DFT results

With r2SCAN meta-GGA, we obtain for AlRuTh [Pnma] a volume-normalized absorption cross section of a small nanosphere in water (400–700 nm) of 11 μm²/μm³ and a volume-normalized absorption cross section of a small nanosphere in water (700–1350 nm) of 3.5 μm²/μm³.

Calculations on PuBiNa2S4 [P2/m] with r2SCAN meta-GGA yield a heat of formation of -1.41 eV per atom.